DFT (PBEsol) gives the point defect Ta$_{Zr}$ in Ruddlesden-Popper ZrBa$_{2}$O$_{4}$ in I4/mmm, tetragonal (1 out of 5) (remark: doubtful) a total spin magnetic moment of the cell of 0.108 μB and a maximum local spin moment of 0.018 μB.